Computed values

Sc₂Pd₂Ag (P4/mbm) by rMS-RPBEl => density of states within about 0.4 eV of the Fermi level 0.668 states/eV per atom
SrZn₂F₆(010) (C2/m), 8.0 Å film by HSE06 => ionization energy 8.98 eV
Pt3Al2 (P63/mmc), (10-10) surface, 9.3 Å film by r2SCAN => work function 4.58 eV
Sc2GeSe4 (R3m), neutral Sc vacancy (site 2 of 2), 28-atom cell, from the pure elements by r2SCAN+D3(BJ)-ATM (remark: doubtful: it includes the strain energy of another functional's geometry) => formation energy 4.82 eV
L21 NbCo₂Ga by r2SCAN+rVV10 => density of states within about 0.4 eV of the Fermi level 0.249 states/eV per atom, spin polarisation near the Fermi level 79.37 %, largest spin moment on one atom 1.160 μB
Ti2FeAl3 (P63/mmc), Mn substituting for Fe, 16.7% Mn by r2SCAN => density of states within about 0.4 eV of the Fermi level 0.794 states/eV per atom, spin polarisation near the Fermi level -1.19 %, net spin moment of the cell 20.58 μB, largest spin moment on one atom 2.854 μB
SrSiAs₂, (110) film, about 10 Å thick (on the ordered crystal's own axes), with Bi for the outermost As by HSE06 => computed smallest direct gap 1.592 eV
Hf₄Fe₄Ir₂Rh₂Al₃In (Fmm2) by r2SCAN => formation energy -0.60 eV/atom
SrRu₂O₆(112̄0) (P3̄1m), 10.5 Å film by HSE06 (remark: doubtful: the k-points may have missed a band edge, or a crossing of bands) => ionization energy 5.46 eV
YClBr2 (C2/m), Se substituting for Br, 1 in 16 by r2SCAN+D3(BJ) => computed widest gap near the Fermi level 2.522 eV, computed gap between filled and empty levels 1.235 eV
Sb5Se8 (F-43m), (001) surface, 17.5 Å film by HSE06 (remark: doubtful: the cells may differ in a second way, such as a distortion that only some of them made, so their differences needn't come from the stated change) => work function 4.63 eV
Ti₂MoGe₂(100) (P4/mbm), 13.2 Å film by SOGGA => work function 4.24 eV
Sc₂Pt₄AlSi₃ (P4̄m2), In_Si center (8-fold site), 1 in 12 by HSE06 => substitution energy 0.98 eV
Rb4Au2O (C2/m), (010) surface, 6.5 Å film by HISS+SOC => computed band gap 1.97 eV
B1 magnesium telluride by HSE06 => onset of strong absorption (10 per μm) 3.184 eV, reflectance at 589 nm 25.12 %, refractive index at 589 nm 3.010, extinction coefficient at 589 nm 0.000, refractive index at 193 nm 2.045, extinction coefficient at 193 nm 2.760
CaZnSbH (R3m), Sn substituting for Sb, 1 in 8 by PBEsol (remark: doubtful) => net spin moment of the cell 0.380 μB, largest spin moment on one atom 0.036 μB